Simulation summary

Within WC, neutral antisite As on the B sublattice (site 3 of 4) in B$_{3}$P$_{2}$As (space group Pmm2) (pure-element reservoirs, 24-atom supercell) (remark: doubtful: it includes the strain energy of another functional's geometry) is found to have a defect formation energy of 4.20 eV.

Within HSE12s, the Ba-Zn-In compound Ba$_{4}$ZnIn$_{2}$ (space group I4/mmm) is found to have a density of states within about 0.4 eV of the Fermi level of 0.848 states/eV per atom.